| compound | space group | case | functional | N(E) within ~0.4 eV of EF [states/eV per atom] |
|---|---|---|---|---|
| Sc4ZrS | C2/c | at 2 GPa | BEEF-vdW | 1.053 |